Task: estimate the LDA on r²SCAN+rVV10 geometries result for a free-standing (101) film of 6 cation layers cut from tetragonal (P42/nmc) HfO2 (indexed on a 3.6 × 3.6 × 5.2 Å cell, with 2 H2O taken up on each face, doped with 2 N for O and 1 O vacancy per 45 Å² cell, dopants in the second cation layer at the face with the lower vacuum level before doping) (remark: not checked against measurements; includes the doped film's leaving its phase).
Answer: solution energy (taking up NH3 and giving off H2O) 2.531 eV per N